tetragonal NiPt₁₂Rh₃ (P4/mmm, No. 123) / r2SCAN / d ln M/d ln V: 6.64 / bulk modulus under hydrostatic loading: 250 GPa
Y3MoC3 (Cmcm) / r2SCAN / d ln M/d ln V: 2.00 / bulk modulus under hydrostatic loading: 120 GPa
tetragonal Ag₂MoPd₅ (I4/mmm, No. 139) / r2SCAN / d ln M/d ln V: 3.25 / bulk modulus under hydrostatic loading: 165 GPa
monoclinic Pt₂Ru₃V₄ (C2/m, No. 12) / r2SCAN / d ln M/d ln V: 6.44 / bulk modulus under hydrostatic loading: 245 GPa
rhombohedral CoSc₂Zn₃ (R-3m, No. 166) / r2SCAN / d ln M/d ln V: 1.65 / bulk modulus under hydrostatic loading: 99.7 GPa
tetragonal CoPd (P4/mmm, No. 123) / r2SCAN / d ln M/d ln V: 0.25 / bulk modulus under hydrostatic loading: 190 GPa
orthorhombic B₄CrZr (Pbam, No. 55) / r2SCAN / d ln M/d ln V: 2.75 / bulk modulus under hydrostatic loading: 245 GPa
orthorhombic Ca₂LaNi (Cmcm, No. 63) / r2SCAN / d ln M/d ln V: -0.58
Ti2CoZn (P4/mmm) / r2SCAN / d ln M/d ln V: 1.25 / bulk modulus under hydrostatic loading: 135 GPa
cubic BaMgO₆SrTa (F-43m, No. 216) / r2SCAN / d ln M/d ln V: 0.28 / bulk modulus under hydrostatic loading: 131 GPa
orthorhombic Mn₆NbTi₅ (Immm, No. 71) / r2SCAN / d ln M/d ln V: 5.47 / bulk modulus under hydrostatic loading: 106 GPa
tetragonal CoGa₂Pd (P4/mmm, No. 123) / r2SCAN / d ln M/d ln V: 1.41 / bulk modulus under hydrostatic loading: 167 GPa